{"compound": "Ni₄Sb", "space_group": "No. 87", "method": "DFT-r2SCAN", "avg. Bader charge (Ni) [e]": -0.08, "avg. Bader charge (Sb) [e]": 0.31}
{"compound": "Sc₄Ag₂GaAl", "space_group": "No. 166", "method": "DFT-r2SCAN", "ε2^inter(3 eV)": 10, "ε2^inter(5 eV)": 7.3}
{"compound": "Ag₂Au₂Zn", "space_group": "No. 36", "method": "DFT-r2SCAN", "Vzz(Zn) [×10²¹ V/m²]": 5.45, "(Vxx − Vyy)/Vzz at the Zn site": 0.27, "magnitude of CQ(Zn) [MHz]": 16.1, "frequency of the uppermost Zn NQR line [MHz]": 4.76}
{"compound": "TlHgFeF₆", "space_group": "No. 163", "method": "r²SCAN+U", "Fe 3d orbital occupancy per atom": 5.5, "band center ε_3d − E_VBM of occupied Fe states [eV]": -5.88, "F 2p orbital occupancy per atom": 5.7, "band center ε_2p − E_VBM of occupied F states [eV]": -3.01}
{"compound": "RbCaBiCl₆", "space_group": "No. 163", "method": "r²SCAN shifted to the HSE06 gap with spin–orbit coupling", "long-wavelength refractive index": 1.79, "electronic dielectric constant": 3.20, "refractive index at 589 nm": 1.85, "long-wavelength birefringence": 0.024, "birefringence at 589 nm": 0.028, "Vd": 17}
{"compound": "CsAlVF₆", "space_group": "No. 74", "method": "r²SCAN+U", "volume [Å^3/atom]": 15}
{"compound": "Sr₂PdGe₃", "space_group": "No. 69", "method": "DFT-r2SCAN", "ρλ product along the least favorable axis [×10⁻¹⁶ Ω m²]": 60.1}
{"compound": "Zr₄FeRu₃", "space_group": "No. 123", "method": "DFT-r2SCAN", "DOS at the Fermi level [per eV per atom]": 0.33}
{"compound": "Ba₃BeON₂", "space_group": "No. 123", "method": "DFT-r2SCAN", "Ba 5p orbital occupancy per atom": 5.9, "band center ε_5p − E_VBM of occupied Ba states [eV]": -12.74, "O 2p orbital occupancy per atom": 5.3, "band center ε_2p − E_VBM of occupied O states [eV]": -2.89, "N 2p orbital occupancy per atom": 4.6, "band center ε_2p − E_VBM of occupied N states [eV]": -1.55}
{"compound": "C₆H₁₂O", "space_group": "No. 7", "method": "r²SCAN+rVV10", "C 2p orbital occupancy per atom": 3.0, "band center ε_2p − E_VBM of occupied C states [eV]": -3.86, "H 1s orbital occupancy per atom": 0.7, "band center ε_1s − E_VBM of occupied H states [eV]": -4.19, "O 2p orbital occupancy per atom": 4.8, "band center ε_2p − E_VBM of occupied O states [eV]": -3.07}
{"compound": "Ce₄Mg₇Ge₆", "space_group": "No. 12", "method": "DFT-r2SCAN", "total magnetic moment per atom [Bohr magnetons per atom]": 0.3}
{"compound": "arsenopyrite-type FeAsSe", "method": "DFT-r2SCAN", "Fe 3d orbital occupancy per atom": 7.0, "band center ε_3d − E_VBM of occupied Fe states [eV]": -1.40, "As 4s orbital occupancy per atom": 1.7, "band center ε_4s − E_VBM of occupied As states [eV]": -10.64, "As 4p orbital occupancy per atom": 3.4, "band center ε_4p − E_VBM of occupied As states [eV]": -3.27}
{"compound": "LiCdInO₃", "space_group": "No. 11", "method": "r²SCAN with spin–orbit coupling", "valence-band spin splitting Δv [meV]": 0.00, "linear-in-k valence-band spin-splitting parameter [eV Å]": 0.00, "spin splitting ΔCB [meV]": 0.00, "spin-splitting coefficient α for conduction electrons [eV Å]": 0.00}
{"compound": "MnAsSe", "space_group": "No. 14", "method": "DFT-r2SCAN", "elastic stiffness constant C11 [GPa]": 93.9, "elastic stiffness constant C12 [GPa]": 44.9, "elastic stiffness constant C13 [GPa]": 43.0, "elastic stiffness constant C22 [GPa]": 110, "elastic stiffness constant C23 [GPa]": 61.7, "elastic stiffness constant C33 [GPa]": 117}
{"compound": "LaIr₃Pd₂", "space_group": "No. 191", "method": "DFT-r2SCAN", "elastic stiffness constant C11 [GPa]": 304, "elastic stiffness constant C12 [GPa]": 175, "elastic stiffness constant C13 [GPa]": 134, "elastic stiffness constant C33 [GPa]": 360, "elastic stiffness constant C44 [GPa]": 86.8}
{"compound": "Gd2HgO4", "space_group": "C2/m", "method": "DFT-r2SCAN", "calculated bandgap [eV]": 2.7}